At the optB88-vdW//rev-vdW-DF2 level, a C6H5C2H5 adlayer on Ru(101̄5) (1.69 nm² cell, PhEt: ethylbenzene) (remark: not checked against measurements) shows an adsorption energy per adsorbate averaged over the adlayer, 0.6 per square nanometre, negative if bound of -2.59 eV, an adsorption energy per adsorbate averaged over the adlayer, 1.2 per square nanometre, negative if bound of -2.46 eV, an adsorption energy per adsorbate averaged over the adlayer, 1.8 per square nanometre, negative if bound of -2.44 eV and an adsorption energy per adsorbate averaged over the adlayer, 2.4 per square nanometre, negative if bound of -2.36 eV.

At the RPBE//rev-vdW-DF2 level, an adlayer of NO on Mo(111) (1.2 nm² cell) (remark: at best metastable in rev-vdW-DF2) shows an adsorption energy per adsorbate averaged over the adlayer, 6.7 per square nanometre, negative if bound of -2.61 eV.

At the rev-vdW-DF2 level, an adlayer of NO on Al-terminated θ-CuAl2(001) (1.46 nm² cell) (remark: not checked against measurements; the surface itself rearranges; lies above a mixture of thinner and denser layers in rev-vdW-DF2) shows an adsorption energy per adsorbate averaged over the adlayer, 4.1 per square nanometre, negative if bound of -3.78 eV.

At the r2SCAN+rVV10//rev-vdW-DF2 level, CsCl-type RuSi(110) slab with Ru/Si termination and a NO adsorbate layer (0.97 nm² cell) (remark: not checked against measurements; at best metastable in rev-vdW-DF2; a forced packing, past saturation) shows an adsorption energy per adsorbate averaged over the adlayer, 16.5 per square nanometre, negative if bound of -0.65 eV.